DFT results

crystal & case & method & remark & result \\
\hline
one N atom replacing one O atom in a-InGaZnO₄ & O site with Ga–O = 1.82 Å and In–O = 2.10, 2.11 Å before defect formation & HISS & a learned potential made the glass; not checked against measurements, and a related check on crystals missed; a single hole may be bound too weakly; one site in one model & (+/0) defect level below the bottom of the conduction band 1.94 eV; (0/-) defect level below the bottom of the conduction band 0.53 eV; (+/0) defect level above the top of the valence band 1.32 eV; (0/-) defect level above the top of the valence band 2.72 eV \\
Ca and Hf co-doped wurtzite AlN (16.7% and 16.7% of cation sites, respectively) & (0001) epitaxial film, +3% biaxial strain, alloy modeled by one Al₃₂Ca₈Hf₈N₄₈ SQS & r2SCAN+rVV10 & - & average Born effective charge of N perpendicular to the c axis -2.70 e; mean Z*_33 of N (3 ∥ c) -2.91 e \\